{"compound": "clean amorphous Al2O3 surface", "system": "top Al atom (originally bonded to 3 O) carrying 3 HCOO (the surface has 3 H on its O atoms), surface unit cell of 1.11 nm²", "method": "r²SCAN+rVV10", "remark": "one patch of a glass that a learned potential made", "Bader charge of the Al atom [e]": 2.61, "summed ligand Bader charge [e]": -2.63, "outward displacement of the Al atom [angstrom]": 0.83, "minimum Al-surface bond length [angstrom]": 1.84, "number of bonds still linking the Al atom to the surface": 3}
{"compound": "α-AlF3(01-12) with one extra AlF3 formula unit", "system": "added Al atom (originally bonded to 5 F) carrying 1 NH3, surface unit cell of 1.92 nm²", "method": "r²SCAN+rVV10", "remark": "a state may be metastable", "Bader charge of the Al atom [e]": 2.62, "summed ligand Bader charge [e]": 0.05, "outward displacement of the Al atom [angstrom]": 0.38, "minimum Al-surface bond length [angstrom]": 1.80, "number of bonds still linking the Al atom to the surface": 3}